Calculated properties

BaMg2(BO3)2 [P-1] | r2SCAN | VB1–VB2 splitting 0.07 eV
monoclinic Rb4S5Te2 [Cm] | r2SCAN+rVV10 | VB1–VB2 splitting 0.78 eV